Computed values

| Crystal | Symmetry | Case | Functional | Remark | Result | experimental value |
|---|---|---|---|---|---|---|
| MnRh2S4 | I41/amd, no. 141 | Cu substituting for Mn (Cu_Mn), 1 in every 4 substituted | PBEsol+DMFT | - | maximum long-time d-shell magnetic moment in the paramagnetic phase 4.663 μ_B; instantaneous d-shell moment (maximum over sites) 4.703 μ_B | - |
| SrMnF6 | R-3m, no. 166 | S substituting for F (S_F), 1 in every 24 substituted | LDA+U | - | maximum local spin moment 2.924 μ_B | - |
| tetragonal nickel chromite | - | Pt substituting for Ni (Pt_Ni), 1 in every 4 substituted | GGA-PBEsol | - | maximum local spin moment 2.344 μ_B | - |
| rocksalt indium arsenide (110) surface | Fm-3m, no. 225 | film 12.0 angstroms in thickness | PBEsol+D3(BJ) | doubtful: it includes the strain energy of another functional's geometry | surface energy per unit area 1.01 J/m² | InAs (F-43m): surface energy 0.43 J/m² (single crystal, (110) face, indentation) |
| HfPd4Zn5 (101) surface | P4/mmm, no. 123 | film 6.0 angstroms in thickness | WC | doubtful: it includes the strain energy of another functional's geometry | surface energy per unit area 1.98 J/m² | - |
| Ge3Se2Te | P21/m, no. 11 | As substituting for Te (As_Te), 1 in every 8 substituted | GGA-PBEsol | - | lattice parameter along the a axis 6.853 Å; b-axis lattice constant 3.941 Å; unit-cell edge length c 10.62 Å; mean dopant–neighbour distance over the 6 closest atoms 2.773 Å; volumetric strain based on volume per atom -1.996 % | - |
| La2AgSn2 | P4/mbm, no. 127 | - | rMS-RPBEl | - | density of states N(E) averaged over approximately E_F ± 0.2 eV 0.607 states/eV per atom | - |
| In2Sb4Se4Te5 | Cm, no. 8 | - | HSE06+D3(BJ) | doubtful: it includes the strain energy of another functional's geometry | ΔH_f -0.25 eV atom⁻¹ | - |
| Sr2Mg5In3 | P-4m2, no. 115 | - | r²SCAN | - | lattice parameter along the a axis 4.687 Å; unit-cell edge length c 13.08 Å | - |
| Ti2AlC MAX phase | P63/mmc | W substituting for Ti, 1 in 16 | HSE | doubtful: it includes the strain energy of another functional's geometry | substitution energy 0.88 eV | - |
| ZnAt2 | I-42d, no. 122 | neutral At on the Zn site (At_Zn), 30 atoms per supercell | TM | - | total spin magnetic moment of the cell 3 μ_B; maximum local spin moment 0.963 μ_B | - |
| K2TlSbCl6 | R3, no. 146 | - | r²SCAN | - | lattice parameter along the a axis 7.729 Å; unit-cell edge length c 19.52 Å | - |
| TiSnS4 | P2221, no. 17 | neutral vacant Ti site (Va_Ti), 24-atom simulation cell, with respect to the elemental phases | GGA-PBEsol | - | energy of formation 5.20 eV | - |
| ordered HgS0.1Se0.1Te0.8 | P1, no. 1 | Bi substituting for Te (Bi_Te) (site 7 of 8), 1 in every 16 substituted | TM | doubtful: it includes the strain energy of another functional's geometry | substitution energy 1.12 eV | - |
| orthorhombic iron tetraboride (010) surface | - | film 5.3 angstroms in thickness | r²SCAN | doubtful: it includes the strain energy of another functional's geometry | surface energy per unit area 3.81 J/m² | - |
| V2CoPd | P4/mmm | (110) surface, 5.5 Å film | HSE | doubtful: it includes the strain energy of another functional's geometry | surface energy per unit area 2.42 J/m² | - |